Simulation summary

Crystal; Symmetry; Method; Remark; Result
AuH2Li; R-3m; SCAN; -; directionally averaged hole effective mass (harmonic mean) 0.109 m₀
CsLi2Sb; R-3m; LDA; -; directionally averaged hole effective mass (harmonic mean) 0.287 m₀
AgSSeY; Cmm2; LDA+SOC; -; directionally averaged hole effective mass (harmonic mean) 0.573 m₀
Al6GaP7; R3m; r²SCAN; -; directionally averaged hole effective mass (harmonic mean) 0.376 m₀
Ba2SrPbPt2O6; Cm; BLYP; -; directionally averaged hole effective mass (harmonic mean) 1.670 m₀
GaAl2As2Sb; Imm2; BEEF-vdW; doubtful; directionally averaged hole effective mass (harmonic mean) 0.153 m₀
BaCa3S4; Cmmm; r²SCAN; -; "directionally averaged hole effective mass (harmonic mean) 0.588 m₀; max. Γ phonon freq. (computed cell) 278.1 cm^-1"
Pt3S8Sn; C2/m; r²SCAN+D3(BJ); doubtful; directionally averaged hole effective mass (harmonic mean) 1.435 m₀